{"compound": "Ba2SrV2O8", "space_group": "#166", "system": "neutral vacancy on the vanadium sublattice (v_V), 26-atom supercell", "method": "TASK", "remark": "doubtful: the cell's symmetry or starting geometry may have kept it from a lower structure", "net spin moment of the cell [μB]": 1, "largest spin moment on one atom [μB]": 0.233}
{"compound": "Sr2SnO4", "space_group": "#138", "system": "chromium dopant on a tin site (CrSn), substitution level 1/4", "method": "WC", "net spin moment of the cell [μB]": 2, "largest spin moment on one atom [μB]": 1.906}
{"compound": "Pt2AgS4", "space_group": "P2/m", "system": "As substituting for S (next to 2 Ag and 2 Pt), 1 in 16", "method": "MVS", "net spin moment of the cell [μB]": 1.016, "largest spin moment on one atom [μB]": 0.328}
{"compound": "In2Al4N3P3", "space_group": "#156", "system": "neutral vacancy on the nitrogen sublattice (VN) (site 2 of 3), 48-atom supercell", "method": "r2SCANh", "remark": "doubtful", "net spin moment of the cell [μB]": 1}
{"compound": "V2OF4", "space_group": "#2", "system": "neutral oxygen self-interstitial (O_i), 28-atom supercell", "method": "PBEsol+U", "net spin moment of the cell [μB]": 14, "largest spin moment on one atom [μB]": 2.046}
{"compound": "Mg2Nb2O7", "space_group": "#2", "system": "neutral niobium self-interstitial (Nb_i), 44-atom supercell", "method": "r2SCAN meta-GGA", "net spin moment of the cell [μB]": 1, "largest spin moment on one atom [μB]": 0.466}
{"compound": "TiSn4S10", "space_group": "#164", "system": "aluminum dopant on a tin site (AlSn) (site 2 of 2), substitution level 1/16", "method": "rVV10", "net spin moment of the cell [μB]": 0.997, "largest spin moment on one atom [μB]": 0.077}
{"compound": "K2BaMnV2O8", "space_group": "P-3m1", "system": "neutral K vacancy, 28-atom cell", "method": "DFT (PBEsol)", "net spin moment of the cell [μB]": 9, "largest spin moment on one atom [μB]": 4.033}